Computed values

r2SCAN ΔSCF predicts that an In atom (with a share of the trapped electrons; neighbours O at 2.11, 2.12 and 2.18 Å; nearest metal In at 2.67 Å; 2.66 Å from the defect) at interstitial H (charge -1; as a hydroxyl; nearest metals Ga at 2.6 Å, In at 2.7 Å, In at 2.7 Å, In at 2.9 Å and Zn at 3.0 Å) in a-InGaZnO4 (low density, 5.24 g/cc) (remark: not checked against measurements; a learned potential made the glass; metals trap two of the electrons, and in HSE06 such forms are almost never as stable as charge +1; includes a lasting rearrangement of the glass; without the cell's charged background, about 0.2 eV higher per unit of positive charge) has an EB(In 3d) − ⟨EB(In 3d, defect-free film)⟩ of -0.14 eV.